DFT results

DFT (PBEsol) predicts that a neutral vacancy on the sulfur sublattice in NaCl-type NpS (periodic cell with 32 atoms) has an average nearest-neighbor outward relaxation at the defect site of -0.078 Å and a maximum displacement of a host atom from its unrelaxed position of 0.078 Å.
DFT (r2SCAN) predicts that a neutral Zr vacancy (12-fold site) in Zr4O (Pm-3m) (40-atom cell) has an average nearest-neighbor outward relaxation at the defect site of 0.035 Å and a maximum displacement of a host atom from its unrelaxed position of 0.046 Å.
DFT (r2SCAN) gives a neutral silicon-on-cobalt antisite in ScRhCoSi2 (I-4m2, no. 119) (periodic cell with 25 atoms) an average nearest-neighbor outward relaxation at the defect site of 0.160 Å and a maximum displacement of a host atom from its unrelaxed position of 0.161 Å.
DFT (r2SCAN) gives a neutral vacancy on the selenium sublattice (site 2 of 3) in ordered Cd0.5Hg0.5S0.25Se0.75 (P3m1, no. 156) (periodic cell with 32 atoms) an average nearest-neighbor outward relaxation at the defect site of -0.399 Å and a maximum displacement of a host atom from its unrelaxed position of 1.034 Å.
DFT (r2SCAN) predicts that a neutral Sc vacancy in ScAs (P63/mmc) (32-atom cell) has an average nearest-neighbor outward relaxation at the defect site of 0.031 Å and a maximum displacement of a host atom from its unrelaxed position of 0.124 Å.
DFT (r2SCAN) predicts that a neutral cadmium-on-germanium antisite in Ag2CdGeTe4 (I-4, no. 82) (periodic cell with 32 atoms) has an average nearest-neighbor outward relaxation at the defect site of 0.172 Å and a maximum displacement of a host atom from its unrelaxed position of 0.209 Å.
DFT (r2SCAN) predicts that a neutral Zn vacancy in Pd5Zn (P-62m) (36-atom cell) has an average nearest-neighbor outward relaxation at the defect site of -0.012 Å and a maximum displacement of a host atom from its unrelaxed position of 0.021 Å.
DFT (r2SCAN) predicts that a neutral vacancy on the silicon sublattice in YRh4Si2 (P42/mnm, no. 136) (periodic cell with 28 atoms) has an average nearest-neighbor outward relaxation at the defect site of -0.006 Å and a maximum displacement of a host atom from its unrelaxed position of 0.276 Å.
DFT (r2SCAN) gives a neutral indium-on-aluminum antisite (site 1 of 2) in ordered In0.5Al0.5N (R3m, no. 160) (periodic cell with 32 atoms) an average nearest-neighbor outward relaxation at the defect site of 0.178 Å and a maximum displacement of a host atom from its unrelaxed position of 0.187 Å.
DFT (r2SCAN) predicts that a neutral vacancy on the silicon sublattice (next to 5 Si, 3 Ti and 2 W) in Ti3WSi8 (C222, no. 21) (periodic cell with 24 atoms) has an average nearest-neighbor outward relaxation at the defect site of -0.046 Å and a maximum displacement of a host atom from its unrelaxed position of 0.230 Å.
DFT (r2SCAN) gives a neutral vacancy on the titanium sublattice (16-fold site) in Ti6Al7 (R-3m, no. 166) (periodic cell with 52 atoms) an average nearest-neighbor outward relaxation at the defect site of 0.021 Å and a maximum displacement of a host atom from its unrelaxed position of 0.117 Å.
DFT (r2SCAN) gives a neutral gold-on-silver antisite (site 7 of 8) in AuAg8In3 (P3m1, no. 156) (periodic cell with 48 atoms) an average nearest-neighbor outward relaxation at the defect site of -0.004 Å and a maximum displacement of a host atom from its unrelaxed position of 0.016 Å.
r2SCAN+D3(BJ) predicts that a neutral vacancy on the selenium sublattice (site 6 of 6) in ordered Hf0.75Zr0.25S0.5Se1.5 (P3m1, no. 156) (periodic cell with 36 atoms) has an average nearest-neighbor outward relaxation at the defect site of 0.305 Å and a maximum displacement of a host atom from its unrelaxed position of 0.328 Å.
DFT (r2SCAN) gives a neutral vacancy on the cesium sublattice in Cs2RhF4Cl2 (I4/mmm, no. 139) (periodic cell with 36 atoms) an average nearest-neighbor outward relaxation at the defect site of 0.085 Å and a maximum displacement of a host atom from its unrelaxed position of 0.345 Å.
DFT (r2SCAN) predicts that a neutral Ni-on-B antisite in CaLaPt2Ni6B2 (P6/mmm) (36-atom cell) has an average nearest-neighbor outward relaxation at the defect site of 0.211 Å and a maximum displacement of a host atom from its unrelaxed position of 0.223 Å.
DFT (r2SCAN) predicts that a neutral vacancy on the ruthenium sublattice (next to 4 Co, 4 Ru and 4 Ta) in Ta2Ru3Co3 (P4mm, no. 99) (periodic cell with 32 atoms) has an average nearest-neighbor outward relaxation at the defect site of -0.026 Å and a maximum displacement of a host atom from its unrelaxed position of 0.053 Å.
DFT (r2SCAN) gives a neutral vacancy on the tellurium sublattice (site 2 of 3) in MgSn4Te5 (C2/m, no. 12) (periodic cell with 30 atoms) an average nearest-neighbor outward relaxation at the defect site of -0.166 Å and a maximum displacement of a host atom from its unrelaxed position of 0.562 Å.
DFT (r2SCAN) gives a neutral vacancy on the gallium sublattice in ordered Ga0.5Al0.5P0.5Sb0.5 (P2/m, no. 10) (periodic cell with 32 atoms) an average nearest-neighbor outward relaxation at the defect site of -0.517 Å and a maximum displacement of a host atom from its unrelaxed position of 2.366 Å.
DFT (PBEsol) gives a neutral Zn vacancy in Au6ZnGa (C2/m) (32-atom cell) an average nearest-neighbor outward relaxation at the defect site of -0.052 Å and a maximum displacement of a host atom from its unrelaxed position of 0.112 Å.
DFT (r2SCAN) gives a neutral Bi-on-Ga antisite in Sc10Ga3Bi3 (P-62m) (32-atom cell) an average nearest-neighbor outward relaxation at the defect site of 0.084 Å and a maximum displacement of a host atom from its unrelaxed position of 0.152 Å.
DFT (r2SCAN) gives a neutral gallium-on-titanium antisite (site 2 of 3) in Ti5VGa6 (Immm, no. 71) (periodic cell with 36 atoms) an average nearest-neighbor outward relaxation at the defect site of -0.007 Å and a maximum displacement of a host atom from its unrelaxed position of 0.135 Å.
DFT (r2SCAN) predicts that a neutral Ga vacancy (site 6 of 6) in Ga6AlAsSb6 (R3m) (42-atom cell) has an average nearest-neighbor outward relaxation at the defect site of -0.267 Å and a maximum displacement of a host atom from its unrelaxed position of 0.286 Å.
DFT (r2SCAN) predicts that a neutral Cu vacancy in Y3Cu2Ga7 (C2/m) (36-atom cell) has an average nearest-neighbor outward relaxation at the defect site of -0.093 Å and a maximum displacement of a host atom from its unrelaxed position of 0.124 Å.
DFT (r2SCAN) gives a neutral Sr vacancy in Sr2TiTaO6 (Fm-3m) (30-atom cell) an average nearest-neighbor outward relaxation at the defect site of 0.056 Å and a maximum displacement of a host atom from its unrelaxed position of 0.114 Å.
DFT (r2SCAN) predicts that a neutral Rh vacancy in TaRh (P4/nmm) (32-atom cell) has an average nearest-neighbor outward relaxation at the defect site of -0.028 Å and a maximum displacement of a host atom from its unrelaxed position of 0.053 Å.
DFT (r2SCAN) gives a neutral Ru vacancy in Ru2CuZn9 (P4/mmm) (48-atom cell) an average nearest-neighbor outward relaxation at the defect site of -0.005 Å and a maximum displacement of a host atom from its unrelaxed position of 0.125 Å.
DFT (r2SCAN) predicts that a neutral vacancy on the aluminum sublattice (site 1 of 4) in ordered AlP0.25As0.75 (R3m, no. 160) (periodic cell with 32 atoms) has an average nearest-neighbor outward relaxation at the defect site of 0.074 Å.
DFT (r2SCAN) gives a neutral vacancy on the platinum sublattice in BaPtTe (P63/mmc, no. 194) (periodic cell with 24 atoms) an average nearest-neighbor outward relaxation at the defect site of -0.019 Å and a maximum displacement of a host atom from its unrelaxed position of 0.045 Å.
r2SCAN+D3(BJ) predicts that a neutral tin-on-sulfur antisite in TaSnSSe3 (P3m1, no. 156) (periodic cell with 24 atoms) has an average nearest-neighbor outward relaxation at the defect site of 0.349 Å and a maximum displacement of a host atom from its unrelaxed position of 0.426 Å.
DFT (PBEsol) predicts that a neutral vacancy on the silicon sublattice (5-fold site) in UCu2Si2 (P4/nmm, no. 129) (periodic cell with 30 atoms) has an average nearest-neighbor outward relaxation at the defect site of -0.475 Å and a maximum displacement of a host atom from its unrelaxed position of 1.709 Å.
DFT (r2SCAN) gives a neutral vacancy on the palladium sublattice (site 1 of 5) in NbPd14Au (P4/mmm, no. 123) (periodic cell with 32 atoms) an average nearest-neighbor outward relaxation at the defect site of -0.034 Å and a maximum displacement of a host atom from its unrelaxed position of 0.036 Å.
r2SCAN+rVV10 predicts that a neutral Te-on-Se antisite (site 4 of 4) in TiMo3Se4Te4 (P3m1) (36-atom cell) has an average nearest-neighbor outward relaxation at the defect site of 0.092 Å and a maximum displacement of a host atom from its unrelaxed position of 0.106 Å.